At the HSE06 level, neutral antisite zirconium on the hafnium sublattice in Hf<sub>3</sub>Zr<sub>3</sub>IrSb<sub>2</sub> (P31m, No. 157) (supercell of 27 atoms) shows a density of states N(E) averaged over approximately E<sub>F</sub> ± 0.4 eV of 0.515 states/eV per atom.

According to r²SCAN, a neutral Sc-on-Al antisite in Sc9HfAl2 (P4/mmm) (24-atom cell, from the pure elements) has an E<sub>f</sub> of 1.7 eV.

At the MACE-MPA-0 (machine-learned potential) level, the (100) surface of Ag7Cu2 (P-1) (9.3 Å film) shows a surface energy per unit area of 0.9 J/m^2.

According to HSE06+D3, a 2D sheet of GaCl (gallium monochloride) (C2/m, No. 12) (thickness of 2 layers) has a calculated bandgap energy of 1.5 eV.

According to r²SCAN, a neutral barium monovacancy (8-fold site) in Ba<sub>5</sub>Ge<sub>2</sub>Bi (I4/mcm, No. 140) (supercell of 32 atoms) has a density of states N(E) averaged over approximately E<sub>F</sub> ± 0.4 eV of 0.403 states/eV per atom.

According to PBEsol+DMFT, a (100) slab of TaCo<sub>2</sub>Al<sub>5</sub> (I4/mmm, No. 139) (3.9-Å-thick slab) has a largest long-lived d-shell local moment in the paramagnetic state of 0.556 μ_B, a largest instantaneous d-electron local moment of 1.440 μ_B and a quasiparticle mass enhancement of 1.572.

At the HSEsol level, the (110) surface of Ca5Zn4Ge (P4/mmm) (5.1 Å film) shows a density of states N(E) averaged over approximately E<sub>F</sub> ± 0.2 eV of 0.446 states/eV per atom.

At the r²SCAN+D3(BJ)-ATM level, chlorine on the carbon site in AlNbCN (P3m1, No. 156) (sublattice concentration 1/9) shows a substitution energy E<sub>sub</sub> of -0.5 eV.

According to HSE12s, a (10-11) slab of Mg<sub>3</sub>Zr<sub>2</sub> (R-3m, No. 166) (11.0-Å-thick slab) has a density of states N(E) averaged over approximately E<sub>F</sub> ± 0.2 eV of 0.693 states/eV per atom.

According to TPSS, Ba<sub>2</sub>SrAlO (P4/mmm, No. 123) has a density of states N(E) averaged over approximately E<sub>F</sub> ± 0.4 eV of 0.686 states/eV per atom.

According to r²SCAN, a (110) slab of TiWB<sub>2</sub> (Amm2, No. 38) (5.5-Å-thick slab) (remark: doubtful: it includes the strain energy of another functional's geometry) has a surface energy per unit area of 3.3 J/m^2.

According to HSE06, the (11-20) surface of HgZn3S3Se (R3m) (7.8 Å film) has a calculated bandgap energy of 2.6 eV.

At the HISS level, the (100) surface of Ga2AlN2P (Imm2) (6.8 Å film) shows an electron affinity (EA) of 3.1 eV.

According to HSE06, a neutral cobalt monovacancy in Ti<sub>3</sub>Co<sub>2</sub>Ga<sub>3</sub> (P31m, No. 157) (supercell size: 24 atoms, reference: pure elements) (remark: doubtful: it includes the strain energy of another functional's geometry) has an E<sub>f</sub> of 0.9 eV.

At the LAK level, silver on the lead site in β-LiPb (Pm-3m, No. 221) (sublattice concentration 1/16) (remark: doubtful: it includes the strain energy of another functional's geometry) shows a substitution energy E<sub>sub</sub> of 0.3 eV.

At the PBEsol level, a (010) slab of HfTi<sub>2</sub>SiO<sub>8</sub> (Imm2, No. 44) (9.7-Å-thick slab) shows an electron affinity (EA) of 5.8 eV.